According to r2SCAN+rVV10, orthorhombic K₃NbSe₄ in No. 62 has an E_form of -1.31 eV/atom. According to r²SCAN, orthorhombic Sc₃In₅ in No. 65 has an E_form of -0.47 eV/atom. According to r2SCAN+rVV10, tetragonal LaSnSe in No. 139 has an E_form of -1.56 eV/atom. According to r2SCAN+rVV10, tetragonal BiIn₄Te₃ in No. 139 has an E_form of -0.31 eV/atom. According to r2SCAN+rVV10, cubic Fr₂NaYbAt₆ in No. 225 has an E_form of -1.33 eV/atom. At the r²SCAN level, orthorhombic ScAu₂Ge in No. 63 shows an E_form of -0.55 eV/atom. As measured, Ca2SiO4 (β (larnite), P21/c) has a formation enthalpy of -2255 kJ/mol (298.15 K). At the r²SCAN level, Ca2SiO4 in C2 shows an E_form of -3.24 eV/atom. At the r2SCAN+rVV10 level, Rb2CeCl4F2 in C2/m shows an E_form of -2.80 eV/atom. At the r2SCAN+rVV10 level, K3Cd2Cl7 in I4/mmm shows an E_form of -1.85 eV/atom. At the r2SCAN+rVV10 level, orthorhombic KYCdSe₃ in No. 63 shows an E_form of -1.56 eV/atom. At the r2SCAN+rVV10 level, CsICl6 in C2/c shows an E_form of -0.89 eV/atom. At the r2SCAN+rVV10 level, orthorhombic Cs₂Bi₃ in No. 69 shows an E_form of -0.43 eV/atom. At the r²SCAN level, orthorhombic La₂CoRu₂ in No. 71 shows an E_form of -0.11 eV/atom. At the r²SCAN level, Tl2U3TiO12 in R-3m shows an E_form of -2.85 eV/atom. At the r²SCAN level, Nb4W3Rh in Pmmm shows an E_form of -0.13 eV/atom. According to r²SCAN, rhombohedral MnNi₄Ga₃ in No. 166 has an E_form of -0.37 eV/atom.